First-principles data

Q: What does DFT (r2SCAN) give for RuPt2Ni2Ga5 in P4mm (external pressure of 4 GPa)?
A: The DOS within ~0.2 eV of E_F is 0.368 states/eV per atom.

Task: estimate the DFT (r2SCAN) result for Y4SeS4 in C2/m.
Answer: DOS within ~0.2 eV of E_F 0.389 states/eV per atom

Q: What does hybrid DFT (HSE06) give for V2MoCrN4 in P-6m2?
A: The DOS within ~0.2 eV of E_F is 0.346 states/eV per atom.

Task: estimate the OFR2 result for HfFeNi6 in P4/mmm (+2% uniaxial strain along [001], other dimensions held).
Answer: DOS within ~0.2 eV of E_F 0.592 states/eV per atom, spin polarization near the Fermi level -47.34 % and maximum spin magnetic moment on a single atom 3.118 μ_B